- WMo₄S₄Se₆, Sb incorporated on the Se sublattice (site 1 of 6) in a sheet, 1 in 12: hybrid DFT (HSE06) (remark: doubtful: it includes the strain energy of another functional's geometry) energy of substitution 2.24 eV